First-principles data

Q: What does r2SCANh give for Ge2ON2 in C2/m?
A: The magnetization M is 0.00 μB/atom.

Q: What does r2SCAN give for Sc6Mn3Ni6RuGa2 in #12 (remark: the magnetic order is undecided)?
A: The magnetization M is 0.16 μB/atom.

Task: estimate the r2SCAN result for Cu4WO5 in #12.
Answer: magnetization M 0.00 μB/atom

Q: What does r2SCAN+rVV10 give for Mn3RuGaSb5 in P21/c (remark: the magnetic order is undecided)?
A: The magnetization M is 1.11 μB/atom.